Simulation summary

- HfZrO4 [Pc], W on Hf's site next to a vacancy of Zr, polar orthorhombic phase, Hf and Zr in alternate (001) planes, charge -3, spin 1/2, about C1 symmetry, nucleus: O with 1 W at 1.94 Å, 1 Zr at 2.21 Å and 1 Hf at 2.24 Å, 1.94 Å from the atom with the most spin: DD-PBE0 on HSE06 geometries a_iso(¹⁷O) 0.32 MHz, ¹⁷O dipolar hyperfine coupling T (A∥ = a_iso + 2T) -9.01 MHz, ¹⁷O nuclear quadrupole coupling e²Qq/h 3.10 MHz, spin-up minus spin-down electron count in the atom's Voronoi cell 0.064 electrons
- hexagonal La2O3 [P-3m1], vanadium (V, which isn't a vacancy) on La's site, charge 0, spin 1, about C3v symmetry, nucleus: O with 5 La at 2.43 to 2.80 Å, 3.46 Å from the atom with the most spin, mean of 3 alike: r²SCAN on HSE06 geometries (remark: in a test radical the isotropic part was over 25% off the all-electron value) a_iso(¹⁷O) -0.69 MHz, ¹⁷O dipolar hyperfine coupling T (A∥ = a_iso + 2T) -0.30 MHz
- α-aluminium oxide, iridium at an interstitial site, charge 0, spin 1/2, about C1 symmetry, nucleus: O with 3 Al at 1.81 to 1.98 Å and 1 Ir at 2.05 Å, 2.05 Å from the atom with the most spin: HSE06 (remark: this charge is never the stable one) a_iso(¹⁷O) -27.0 MHz, ¹⁷O dipolar hyperfine coupling T (A∥ = a_iso + 2T) -10.0 MHz, ¹⁷O nuclear quadrupole coupling e²Qq/h 2.71 MHz, asymmetry parameter η 0.83, spin-up minus spin-down electron count in the atom's Voronoi cell 0.062 electrons, s-orbital spin population in the atom's PAW sphere 0.003 electrons
- monoclinic hafnium dioxide, substitutional magnesium impurity at the hafnium site paired with a substitutional sulfur impurity at the oxygen site, charge +1, spin 1/2, on the O site with 3 Hf at a mean 2.08 Å, about C1 symmetry, nucleus: O with 3 Hf at 2.07 to 2.13 Å and 1 S at 2.36 Å, 2.36 Å from the atom with the most spin: PBEsol on HSE06 geometries (remark: this charge is never the stable one) a_iso(¹⁷O) -11.9 MHz, ¹⁷O dipolar hyperfine coupling T (A∥ = a_iso + 2T) -9.56 MHz, ¹⁷O nuclear quadrupole coupling e²Qq/h -1.62 MHz, spin-up minus spin-down electron count in the atom's Voronoi cell 0.062 electrons
- rock salt magnesia, substitutional fluorine impurity at the oxygen site paired with a substitutional fluorine impurity at the oxygen site, charge +1, spin 1/2, about D2h symmetry, nucleus: O with 6 Mg at 2.09 to 2.10 Å, 4.66 Å from the atom with the most spin, mean of 8 alike: r²SCAN on HSE06 geometries (remark: this charge is never the stable one; in a test radical the isotropic part was over 25% off the all-electron value) a_iso(¹⁷O) -11.3 MHz, ¹⁷O dipolar hyperfine coupling T (A∥ = a_iso + 2T) -0.13 MHz
- α-quartz germanium oxide, substitutional yttrium impurity at the germanium site paired with hydrogen at an interstitial site, charge +1, spin 1/2, about C1 symmetry, nucleus: O with 1 Ge at 1.70 Å and 1 Y at 2.06 Å, 3.0 Å from the atom with the most spin: DD-PBE0 on HSE06 geometries (remark: a lower, rearranged state exists) a_iso(¹⁷O) -4.37 MHz, ¹⁷O dipolar hyperfine coupling T (A∥ = a_iso + 2T) -2.40 MHz, ¹⁷O nuclear quadrupole coupling e²Qq/h -6.02 MHz, spin-up minus spin-down electron count in the atom's Voronoi cell 0.012 electrons
- monoclinic ZrO2 [P21/c], Cl on O's site next to Nb on Zr's site, charge -1, spin 1/2, on the O site with 3 Zr at a mean 2.09 Å, about C1 symmetry, nucleus: O with 3 Zr at 2.12 to 2.18 Å and 1 Nb at 2.20 Å, 2.2 Å from the atom with the most spin: HSE06 a_iso(¹⁷O) -0.99 MHz, ¹⁷O dipolar hyperfine coupling T (A∥ = a_iso + 2T) -4.79 MHz, ¹⁷O nuclear quadrupole coupling e²Qq/h -0.53 MHz, asymmetry parameter η 0.68, spin-up minus spin-down electron count in the atom's Voronoi cell 0.042 electrons, atomic p spin population ρp (PAW sphere) 0.015 electrons
- monoclinic gallia, substitutional technetium impurity at the gallium site, charge +3, spin 1/2, on the Ga site with 4 O at a mean 1.84 Å, about Cs symmetry, nucleus: O with 1 Tc at 1.73 Å and 2 Ga at 2.19 to 2.20 Å, 1.73 Å from the atom with the most spin: HSE06 a_iso(¹⁷O) -7.62 MHz, ¹⁷O dipolar hyperfine coupling T (A∥ = a_iso + 2T) -16.2 MHz, ¹⁷O nuclear quadrupole coupling e²Qq/h 4.36 MHz, asymmetry parameter η 0.52, spin-up minus spin-down electron count in the atom's Voronoi cell 0.074 electrons, s-orbital spin population in the atom's PAW sphere 0.001 electrons
- alpha-quartz SiO2 [P3221], C on O's site next to interstitial K, charge +1, spin 1, about C1 symmetry, nucleus: O with 2 Si at 1.62 to 1.63 Å and 1 K at 3.21 Å, 2.74 Å from the atom with the most spin: DD-PBE0 on HSE06 geometries a_iso(¹⁷O) -12.5 MHz, ¹⁷O dipolar hyperfine coupling T (A∥ = a_iso + 2T) -1.58 MHz, ¹⁷O nuclear quadrupole coupling e²Qq/h -5.36 MHz, spin-up minus spin-down electron count in the atom's Voronoi cell 0.026 electrons